Relaxed structures from a DFT study of Nb on Ge's site in GeO2 (P42/mnm)

They can include metastable forms and reference structures, such as a clean host or a free molecule. Learned potentials proposed many of the starting structures, and made any amorphous part.

A periodic cell (Ge47NbO96, net moment 1 μB), relaxed in HSE06:
144
Lattice="0 8.8233 8.6103 8.8233 0 -8.6103 0 8.8233 -8.6103" pbc="T T T"
O 7.474 7.475 -14.347
Ge 8.792 8.855 -14.334
Ge 6.618 6.614 -12.913
O 5.27 7.971 -12.922
O 7.96 9.686 -12.903
Ge 6.617 11.029 -12.913
Ge 8.818 4.406 -11.47
O 7.476 7.468 -11.48
Ge 4.417 8.829 -11.491
O 5.766 10.178 -11.482
O 7.469 11.881 -11.482
Ge 8.818 13.23 -11.491
O 5.289 7.985 -10.064
O 3.574 9.7 -10.064
O 7.946 14.073 -10.064
O 7.965 5.264 -10.039
Ge 6.617 6.621 -10.048
O 7.968 9.679 -10.043
Ge 6.617 11.029 -10.048
O 5.267 12.38 -10.043
O 3.088 7.5 -8.743
O 7.471 3.06 -8.616
Ge 8.818 4.407 -8.608
O 5.761 5.76 -8.614
O 7.464 7.473 -8.607
Ge 4.418 8.83 -8.63
Ge 8.821 8.826 -8.607
O 5.764 10.176 -8.608
O 3.061 11.876 -8.607
O 7.471 11.882 -8.608
Ge 4.414 13.233 -8.607
Ge 8.817 13.228 -8.63
O 5.771 14.585 -8.607
O 7.945 0.878 -7.175
Ge 6.617 2.206 -7.175
O 5.29 3.534 -7.175
O 3.613 5.21 -7.175
O 7.964 5.262 -7.175
Nb 2.206 6.618 -7.175
Ge 6.612 6.617 -7.175
O 0.799 8.025 -7.175
O 5.241 7.954 -7.175
O 3.543 9.653 -7.175
O 7.967 9.68 -7.175
Ge 2.206 11.024 -7.175
Ge 6.617 11.029 -7.175
O 5.268 12.378 -7.175
O 7.994 14.104 -7.175
Ge 6.622 15.441 -7.175
O 5.763 1.352 -5.735
O 3.063 3.062 -5.737
O 7.471 3.06 -5.735
Ge 4.443 4.38 -5.723
Ge 8.818 4.407 -5.743
O 5.761 5.76 -5.737
O 7.464 7.473 -5.744
Ge 4.418 8.83 -5.721
Ge 8.821 8.826 -5.743
O 1.348 10.173 -5.737
O 5.764 10.176 -5.742
O 3.061 11.876 -5.744
O 7.47 11.882 -5.742
Ge 4.414 13.233 -5.744
Ge 8.817 13.228 -5.721
O 5.771 14.585 -5.744
O 1.324 5.735 -5.608
O 3.088 7.5 -5.608
O 3.559 0.858 -4.312
Ge 2.203 2.206 -4.303
O 5.275 3.549 -4.293
O 3.569 5.254 -4.293
O 7.965 5.264 -4.312
Ge 6.617 6.621 -4.303
O 0.842 7.981 -4.293
O 5.289 7.985 -4.287
O 3.574 9.7 -4.287
O 7.968 9.679 -4.308
Ge 2.209 11.029 -4.303
Ge 6.617 11.029 -4.302
O 0.852 12.377 -4.312
O 5.267 12.38 -4.308
O 3.56 14.087 -4.318
O 7.946 14.073 -4.287
Ge 2.206 6.618 -4.235
O 3.057 3.064 -2.869
Ge 4.409 4.414 -2.862
O 5.759 5.767 -2.869
O 7.476 7.468 -2.871
Ge 0.002 8.821 -2.862
Ge 4.417 8.829 -2.86
O 1.355 10.171 -2.869
O 5.766 10.178 -2.868
O 3.057 11.888 -2.871
O 7.469 11.881 -2.868
Ge 4.409 13.237 -2.879
O 1.349 14.584 -2.913
O 5.759 14.59 -2.871
O 3.062 16.297 -2.913
O 1.349 5.761 -2.827
O 3.062 7.474 -2.827
O 0.838 12.358 -1.453
Ge 2.206 15.441 -1.505
Ge 2.209 2.205 -1.437
O 0.852 3.553 -1.429
O 3.56 5.263 -1.422
Ge 2.206 6.617 -1.406
Ge 6.618 6.614 -1.437
O 0.852 7.972 -1.422
O 5.27 7.971 -1.429
O 3.559 9.682 -1.429
O 7.96 9.686 -1.447
Ge 2.203 11.03 -1.438
Ge 6.617 11.029 -1.437
O 5.275 12.372 -1.447
O 3.569 14.077 -1.447
O 0.842 16.804 -1.447
O 1.324 14.558 -0.132
O 1.348 1.35 -0.003
O 1.35 5.762 0.012
O 3.062 7.473 0.012
O 7.474 7.475 -0.003
Ge 4.417 8.828 0.003
Ge 8.792 8.855 -0.017
O 1.35 10.182 0.003
O 5.763 10.175 -0.005
O 3.063 11.885 -0.003
Ge 4.443 13.204 -0.017
O 0.851 3.552 1.435
O 3.561 5.263 1.435
Ge 2.206 6.617 1.435
O 0.851 7.972 1.435
O 5.271 7.973 1.435
O 3.561 9.683 1.435
Ge 2.206 11.034 1.435
O 0.869 12.406 1.435
O 1.35 5.762 2.858
O 3.062 7.473 2.858
Ge 4.417 8.828 2.867
O 1.35 10.182 2.867
Ge 2.206 6.618 4.276
O 0.852 7.972 4.292
O 0.838 12.358 4.323
Ge 0.002 8.821 5.732
O 1.355 10.171 5.74

A periodic cell (Ge47NbO96, charge +1), relaxed in HSE06:
144
Lattice="0 8.8233 8.6103 8.8233 0 -8.6103 0 8.8233 -8.6103" pbc="T T T"
O 7.47 7.47 -14.356
Ge 8.82 8.82 -14.349
O 7.952 5.283 -12.915
Ge 6.617 6.617 -12.915
O 5.283 7.952 -12.915
O 7.964 9.672 -12.915
Ge 6.62 11.025 -12.915
Ge 8.788 4.447 -11.462
O 7.47 7.47 -11.475
Ge 4.447 8.788 -11.462
Ge 8.82 8.82 -11.482
O 5.755 10.173 -11.48
O 7.464 11.884 -11.483
Ge 8.822 13.237 -11.484
O 7.966 5.269 -10.03
Ge 6.617 6.617 -10.045
O 5.269 7.966 -10.03
O 3.554 9.68 -10.045
O 7.965 9.675 -10.049
Ge 6.619 11.029 -10.044
O 5.276 12.391 -10.039
O 7.968 14.09 -10.048
O 7.477 3.056 -8.611
Ge 4.418 4.418 -8.619
O 5.765 5.765 -8.613
O 3.056 7.477 -8.611
O 7.47 7.47 -8.613
Ge 4.406 8.829 -8.599
Ge 8.817 8.817 -8.619
O 1.349 10.172 -8.579
O 5.758 10.179 -8.611
O 3.063 11.886 -8.579
O 7.477 11.879 -8.61
Ge 4.418 13.241 -8.602
O 5.765 14.588 -8.608
O 7.47 16.293 -8.607
Ge 8.817 17.64 -8.602
O 7.965 0.852 -7.171
Ge 6.619 2.206 -7.177
O 5.276 3.568 -7.182
O 3.568 5.276 -7.182
O 7.968 5.267 -7.173
Ge 2.206 6.619 -7.177
Ge 6.618 6.618 -7.188
O 0.852 7.965 -7.171
O 5.267 7.968 -7.173
O 3.558 9.677 -7.165
O 7.959 9.668 -7.182
Ge 6.616 11.029 -7.177
O 5.269 12.383 -7.172
O 7.966 14.092 -7.19
Ge 6.617 15.441 -7.175
Ge 2.206 11.029 -7.146
O 3.081 3.081 -5.81
Ge 4.449 4.449 -5.755
Ge 8.787 8.787 -5.755
Ge 8.788 13.27 -5.759
O 5.755 1.349 -5.741
O 7.464 3.06 -5.738
Ge 8.822 4.414 -5.737
O 1.349 5.755 -5.74
O 5.771 5.771 -5.741
O 3.06 7.464 -5.738
O 7.464 7.464 -5.741
Ge 4.414 8.822 -5.737
O 1.35 10.173 -5.73
O 5.771 10.175 -5.738
O 3.062 11.885 -5.73
O 7.48 11.886 -5.74
Ge 4.415 13.239 -5.739
O 5.765 14.588 -5.745
O 3.598 0.815 -4.305
Nb 2.208 2.208 -4.305
O 0.815 3.598 -4.305
O 5.248 3.551 -4.305
O 3.551 5.248 -4.305
O 7.965 5.271 -4.305
Ge 2.201 6.62 -4.305
Ge 6.618 6.618 -4.305
O 0.849 7.964 -4.305
O 5.271 7.965 -4.305
O 3.562 9.673 -4.305
O 7.987 9.684 -4.305
Ge 2.206 11.029 -4.305
Ge 6.615 11.033 -4.305
O 0.85 12.385 -4.305
O 5.271 12.386 -4.305
O 3.563 14.095 -4.305
Ge 2.21 15.438 -4.305
Ge 4.449 4.45 -2.856
O 1.349 5.755 -2.87
O 5.771 5.771 -2.87
O 3.06 7.464 -2.872
O 7.464 7.464 -2.869
Ge 4.414 8.822 -2.874
Ge 8.787 8.787 -2.856
O 1.35 10.173 -2.88
O 5.771 10.175 -2.872
O 3.062 11.885 -2.88
O 7.48 11.886 -2.87
Ge 4.415 13.239 -2.872
O 1.352 14.595 -2.872
O 5.765 14.588 -2.865
O 3.062 16.303 -2.87
O 3.081 3.081 -2.8
Ge 2.206 11.029 -1.465
Ge 2.205 2.205 -1.359
O 0.857 3.554 -1.435
O 3.568 5.276 -1.429
Ge 2.206 6.619 -1.434
Ge 6.618 6.618 -1.422
O 0.852 7.966 -1.439
O 5.267 7.968 -1.437
O 3.558 9.677 -1.446
O 7.959 9.668 -1.428
Ge 6.616 11.029 -1.434
O 0.854 12.381 -1.446
O 5.269 12.383 -1.439
O 3.56 14.093 -1.439
Ge 2.206 15.439 -1.434
O 0.844 16.782 -1.428
Ge 0.005 4.406 0.011
O 1.356 5.758 -0.001
O 3.056 7.477 0
Ge 4.406 8.829 -0.011
O 1.349 10.172 -0.031
O 5.758 10.179 0.001
O 3.063 11.886 -0.031
Ge 0.005 13.229 -0.011
O 1.356 14.581 0.001
O 0.854 3.558 1.446
O 3.56 5.269 1.439
Ge 2.206 6.616 1.434
O 0.844 7.959 1.428
O 5.269 7.966 1.42
O 3.554 9.68 1.435
Ge 2.205 11.028 1.359
O 0.857 12.378 1.435
O 1.331 10.154 2.802
O 1.352 5.771 2.872
O 3.062 7.48 2.87
Ge 4.447 8.788 2.851
O 0.861 7.987 4.305
O 1.331 10.154 5.808

A periodic cell (Ge47NbO96, charge +1), relaxed in HSE06:
144
Lattice="0 8.8233 8.6103 8.8233 0 -8.6103 0 8.8233 -8.6103" pbc="T T T"
O 7.48 7.475 -14.351
Ge 8.788 8.859 -14.332
Ge 6.616 6.618 -12.915
O 5.27 7.972 -12.92
O 7.966 9.681 -12.901
Ge 8.817 4.406 -11.473
O 7.477 7.468 -11.482
Ge 4.418 8.83 -11.489
O 5.765 10.177 -11.484
O 7.47 11.882 -11.484
Ge 8.817 13.23 -11.489
O 5.276 7.98 -10.053
O 3.567 9.688 -10.053
Ge 6.617 11.03 -10.059
O 7.959 14.08 -10.053
O 7.965 5.264 -10.042
Ge 6.619 6.618 -10.048
O 7.968 9.679 -10.044
O 5.267 12.381 -10.044
O 3.081 7.493 -8.68
O 7.47 3.059 -8.616
Ge 8.82 4.409 -8.609
O 5.755 5.762 -8.611
O 7.464 7.472 -8.609
Ge 8.821 8.826 -8.608
Ge 4.448 8.861 -8.625
O 1.349 10.167 -8.611
O 5.771 10.183 -8.612
O 3.06 11.876 -8.609
O 7.464 11.876 -8.612
Ge 4.413 13.234 -8.608
Ge 8.786 13.198 -8.626
O 5.771 14.587 -8.609
O 7.48 16.298 -8.611
O 7.952 0.872 -7.176
Ge 6.618 2.206 -7.176
O 5.283 3.541 -7.176
O 3.597 5.226 -7.176
O 7.963 5.261 -7.176
Nb 2.205 6.617 -7.176
Ge 6.62 6.614 -7.176
O 0.814 8.009 -7.176
O 5.248 7.963 -7.176
O 3.551 9.66 -7.176
O 7.964 9.683 -7.176
Ge 2.201 11.033 -7.176
Ge 6.617 11.029 -7.176
O 5.271 12.377 -7.176
O 7.987 14.096 -7.176
Ge 6.615 15.446 -7.176
O 5.765 1.354 -5.736
O 3.063 3.069 -5.741
O 7.47 3.059 -5.736
Ge 4.447 4.377 -5.722
Ge 8.82 4.409 -5.743
O 1.331 5.743 -5.671
O 5.755 5.762 -5.741
O 3.081 7.493 -5.672
O 7.464 7.472 -5.743
Ge 8.821 8.826 -5.744
Ge 4.448 8.861 -5.727
O 1.349 10.167 -5.741
O 5.771 10.183 -5.74
O 3.06 11.876 -5.743
O 7.464 11.876 -5.741
Ge 4.413 13.234 -5.744
Ge 8.786 13.198 -5.727
O 5.771 14.587 -5.743
O 3.56 0.858 -4.31
Ge 2.206 2.205 -4.304
Ge 6.618 2.206 -4.306
O 5.269 3.555 -4.291
O 3.554 5.269 -4.306
O 7.965 5.264 -4.31
Ge 6.619 6.618 -4.304
O 0.857 7.967 -4.306
O 5.276 7.98 -4.299
O 3.567 9.688 -4.299
O 7.968 9.679 -4.308
Ge 2.206 11.031 -4.304
Ge 6.617 11.03 -4.293
O 0.852 12.378 -4.31
O 5.267 12.381 -4.308
O 3.558 14.089 -4.316
O 7.959 14.08 -4.299
Ge 2.206 6.618 -4.23
O 3.056 3.066 -2.871
Ge 4.406 4.418 -2.86
O 5.758 5.768 -2.871
O 7.477 7.468 -2.87
Ge 0.005 8.818 -2.86
Ge 4.418 8.83 -2.863
O 1.356 10.17 -2.871
O 5.765 10.177 -2.868
O 3.056 11.889 -2.87
O 7.47 11.882 -2.868
Ge 4.406 13.241 -2.882
O 1.349 14.585 -2.902
O 5.758 14.592 -2.87
O 3.063 16.298 -2.902
O 1.349 5.761 -2.84
O 3.063 7.475 -2.84
O 7.966 9.681 -1.451
O 5.269 12.379 -1.451
Ge 2.206 15.442 -1.512
Ge 2.206 2.208 -1.437
O 0.852 3.555 -1.432
O 3.558 5.266 -1.425
Ge 2.206 6.618 -1.406
Ge 6.616 6.618 -1.437
O 0.854 7.97 -1.425
O 5.27 7.972 -1.432
O 3.56 9.682 -1.432
Ge 2.206 11.028 -1.437
Ge 6.618 11.03 -1.436
O 0.844 12.371 -1.442
O 3.554 14.092 -1.436
O 0.857 16.79 -1.436
O 1.331 14.567 -0.07
O 1.35 5.762 0.009
O 3.062 7.474 0.009
Ge 4.415 8.828 0.001
Ge 8.788 8.859 -0.02
O 1.351 10.184 0.002
O 5.765 10.177 -0.006
O 3.063 11.892 -0.001
Ge 4.447 13.201 -0.02
O 0.849 3.553 1.434
O 3.561 5.262 1.434
Ge 2.206 6.618 1.434
O 0.85 7.974 1.434
O 5.271 7.975 1.434
O 3.563 9.683 1.434
Ge 2.21 11.027 1.434
O 0.861 12.4 1.434
O 1.35 5.762 2.859
O 3.062 7.474 2.859
Ge 4.415 8.828 2.868
O 1.351 10.184 2.867
Ge 2.206 6.618 4.275
O 0.854 7.97 4.294
O 0.844 12.371 4.311
Ge 0.005 8.818 5.728
O 1.356 10.17 5.74
